Calculated properties

At the r2SCAN level, Cu$_{14}$ZnGa [Amm2] shows an electrons per atom (filled shells, Cu 3d) of 9.8, a band centre from the Fermi level (filled shells, Cu 3d) of -3.11 eV, an electrons per atom (filled shells, Zn 3d) of 10, a band centre from the Fermi level (filled shells, Zn 3d) of -7.92 eV, an electrons per atom (filled shells, Ga 4s) of 1.4 and a band centre from the Fermi level (filled shells, Ga 4s) of -7.40 eV.
According to r2SCAN+rVV10, Rb2LiSrBr5 [Cmc21] has an electrons per atom (filled shells, Rb 4p) of 6.0, a band centre from the valence band top (filled shells, Rb 4p) of -8.82 eV, an electrons per atom (filled shells, Br 4p) of 5.8 and a band centre from the valence band top (filled shells, Br 4p) of -0.96 eV.
At the r2SCAN+U+rVV10 level, C$_{2}$H$_{7}$K$_{2}$NO$_{13}$V$_{2}$ [P$\bar{1}$] shows an electrons per atom (filled shells, O 2p) of 4.5, a band centre from the valence band top (filled shells, O 2p) of -3.76 eV, an electrons per atom (filled shells, N 2p) of 3.8, a band centre from the valence band top (filled shells, N 2p) of -7.89 eV, an electrons per atom (filled shells, H 1s) of 0.5 and a band centre from the valence band top (filled shells, H 1s) of -7.04 eV.
At the r2SCAN level, Fr2TlRhF6 [Fm-3m] shows an electrons per atom (filled shells, F 2p) of 5.6 and a band centre from the valence band top (filled shells, F 2p) of -3.96 eV.